Formula	Space group	Functional	Debye temperature derived from elastic moduli [K]
O$_8$TiVW$_2$	Imm2	DFT (PBEsol)	567.2